Calculated properties

C2SSe2Y6 in C2/m, monoclinic was studied in DFT (r2SCAN), where its DOS at EF equals 0.30 per eV per atom.
LaRh2Sn4 in Pnma, orthorhombic was studied in DFT (r2SCAN), where its DOS at EF equals 0.31 per eV per atom.
Co2LaY3 in C2/m, monoclinic was studied in DFT (r2SCAN), where its DOS at EF equals 0.74 per eV per atom.
Au9Ca2MgZn2 in C222, orthorhombic was studied in DFT (r2SCAN), where its DOS at EF equals 0.24 per eV per atom.
Within DFT (r2SCAN), Ba6CuIn2N in C2/m, monoclinic is found to have a DOS at EF of 0.58 per eV per atom.
Ag5AuSn in C2/c, monoclinic was studied in DFT (r2SCAN), where its DOS at EF equals 0.29 per eV per atom.
La4BiTe7 in P-4m2 was studied in r2SCAN+rVV10, where its DOS at EF equals 0.18 per eV per atom.
Within r2SCAN+rVV10, LaY4Te5 in Immm is found to have a DOS at EF of 0.59 per eV per atom.
CaCu5-type Cu5Eu was studied in DFT (r2SCAN), where its DOS at EF equals 0.54 per eV per atom.
Within DFT (r2SCAN), Si4V5 in P41212, tetragonal is found to have a DOS at EF of 0.72 per eV per atom.
Within DFT (r2SCAN), Au8MgPd6 in R-3, rhombohedral is found to have a DOS at EF of 0.28 per eV per atom.
Within DFT (r2SCAN), Ca3Cu3Si in C2/m, monoclinic is found to have a DOS at EF of 0.45 per eV per atom.